- clean NiSi(010) (Pnma setting, b the shortest axis), C atom (bonded to 3 H and B, and to Ni of the surface) of intact adsorbed BMe3, surface coverage 0.89 nm⁻²: r²SCAN ΔSCF on r²SCAN+rVV10 geometries (remark: its lab check passed, but had no case like this; the thin slab distorts; the surface is metastable, as it has a lower form) core-level C 1s binding energy (from the Fermi level, calibrated to one measured line) 284.07 eV
- HfO2(-111) (monoclinic, hydroxylated, 2.3 terminal OH + 2.3 bridging OH + 2.3 H2O per nm²), C atom (in C5HF6O2; bonded to H and 2 C) of reacted hexafluoroacetylacetone (enol) (split into C5HF6O2 (on Hf) and H (on O)), surface coverage 0.76 nm⁻²: r²SCAN ΔSCF on r²SCAN+rVV10 geometries (remark: its lab check passed, but had no case like this; other products may be lower) core-level C 1s binding energy (from the vacuum level of the adsorbate-free surface, calibrated to one measured line) 289.77 eV
- bare W(110) slab, C atom (bonded to 3 H and C) of intact adsorbed RuCpEt(CO)2, surface coverage 0.88 nm⁻²: PBEsol ΔSCF on r²SCAN+rVV10 geometries (remark: its lab check passed, but had no case like this) core-level C 1s binding energy (from the Fermi level, calibrated to one measured line) 284.56 eV
- bare Ta(110) slab, C atom (in C2H5Al; bonded to 3 H and Al) of reacted AlMe2Cl (split into C2H5Al (on Ta), H (on Ta) and Cl (on Ta)), surface coverage 0.81 nm⁻²: r²SCAN ΔSCF on r²SCAN+rVV10 geometries (remark: its lab check passed, but had no case like this; other products may be lower; a charge-transfer final state, so the main line may lie higher) core-level C 1s binding energy (from the Fermi level, calibrated to one measured line) 283.52 eV
- pristine p(2×2)-reconstructed Ge(100) with buckled dimers, C atom (in C4H10N; bonded to 2 H, N and C; one of 2 alike) of the adsorbed product of the step SiH2(NEt2)2 → SiH2(NEt2)* + NEt2*, surface coverage 0.78 nm⁻²: HSE06 ΔSCF on r²SCAN+rVV10 geometries (remark: its lab check passed, but had no case like this; the product may have lower forms) core-level C 1s binding energy (from the vacuum level of the adsorbate-free surface, calibrated to one measured line) 290.15 eV
- surface-hydroxylated (0001) α-Al2O3 (areal density of bridging OH = 15.3 nm⁻²), C atom (in a molecule with no bond to the surface; bonded to 2 H and 2 C; one of 2 alike) of intact adsorbed trimethyl(pyrrolidino)silane, surface coverage 0.73 nm⁻²: r²SCAN ΔSCF on r²SCAN+rVV10 geometries (remark: its lab check passed, but had no case like this) core-level C 1s binding energy (from the vacuum level of the adsorbate-free surface, calibrated to one measured line) 289.50 eV
- clean anatase-TiO2(101) slab, C atom (in C4F6; bonded to 2 F and 2 C; one of 2 alike) of reacted hexafluorobutadiene (rearranged), surface coverage 0.86 nm⁻²: HSE06 ΔSCF on r²SCAN+rVV10 geometries (remark: its lab check passed, but had no case like this; other products may be lower) core-level C 1s binding energy (from the vacuum level of the adsorbate-free surface, calibrated to one measured line) 296.67 eV
- amorphous Ta2O5 with 4.7 OH groups/nm², C atom (in C6H15O3Ti; bonded to H, O and 2 C; one of 2 alike) of the adsorbed product of the step O-Ti(OiPr)3* + H2O → O-Ti(OH)(OiPr)2* + iPrOH (earlier: Ti(OiPr)4 binds at O-H and loses OiPr as iPrOH), surface coverage 0.79 nm⁻²: PBEsol ΔSCF on r²SCAN+rVV10 geometries (remark: its lab check passed, but had no case like this; one small patch, and a learned potential made the glass; the surface is metastable, as it has a lower form; the product may have lower forms) core-level C 1s binding energy (from the vacuum level of the adsorbate-free surface, calibrated to one measured line) 290.83 eV